Simulation summary

Compound & Symmetry & System & Method & Result \\
\hline
Tl$_{2}$As$_{2}$TiS$_{6}$ (10$\bar{1}$0) & P$\bar{3}$, no. 147 & 17.2 Å film & MACE-MPA-0 (machine-learned potential) & E$_{surf}$ 0.2 J/m2 \\
WRuO4 & Cmmm & (100) surface, 13.5 Å film & DFT-PBEsol & workfunction 5.7 eV \\